Simulation summary

- the intermediate in the aqueous cleavage of the Si-C bond of Si(OH)2F-CH2SiH3 (a cluster model of SiC or SiCO) by water (helped by NH3), 3 further explicit waters, etchant at 1 mol/L, associative path; at this point: adduct: ωB97M-V/SMD//B3LYP-D4 bond order (Wiberg) of the Si–C linkage to the departing fragment 0.73, IAO net charge q(Si) of the central atom 1.81 e, leaving C atom charge (IAO) -1.12 e